Computed values

Compound; Space group; Case; Functional; Remark; Result
half-Heusler TiCoAs; F4̄3m; external pressure of 10 GPa; DFT-PBEsol; without LO-TO splitting; highest phonon wavenumber at q = 0 (without LO–TO splitting) 322 cm-1
Cs₂MoHgF₆; Fm3̄m; -; DFT-r2SCAN; -; magnetization M 0.20 μ_B/atom
SbVSe₄; -; two-dimensional structure, at the lattice parameters of SbNbSe₄; DFT-PBE; -; spin polarisation near the Fermi level 37.57 %
RuIrCo; Imm2; ε_[001] = -2.4%, uniaxial; DFT-PBEsol; -; calculated energy band gap 0.00 eV
WMoN₃F₃; Cm; -; PW91; -; density of states N(E) averaged over approximately E_F ± 0.2 eV 0.390 states/eV per atom
PdPtS₂; Pmm2; -; LAK; doubtful: the gap is so narrow that the bands may be inverted; conduction-band effective mass 0.91 m0
Nb4CN3; Cmmm; -; LAK; -; V/N 11.2 Å3/atom
AgAu; R3̄m; -; EAM (force field); -; V/N 16.8 Å3/atom
ordered Zr₀.₂₅Ti₀.₇₅O₂; C222; +3.6% shear deformation between [100] and [010]; DFT-PBEsol; doubtful: the cells may differ in a second way, such as a distortion that only some of them made, so their differences needn't come from the stated change; direction-averaged hole mass m_h (harmonic mean) 2.584 m0
Mn₂FeSb; F4̄3m; -; MACE-MPA-0 (machine-learned potential); -; formation energy 0.08 eV/atom
ordered MgBr₀.₅Cl₁.₅; Pm; -; DFT-r2SCAN; doubtful: it includes the strain energy of another functional's geometry; energy relative to the ordered Cm structure 0.040 meV atom⁻¹
HfWTi₂O₈; Cm; ε_[010] = +1.5%, uniaxial; DFT-PBEsol; -; calculated energy band gap 0.00 eV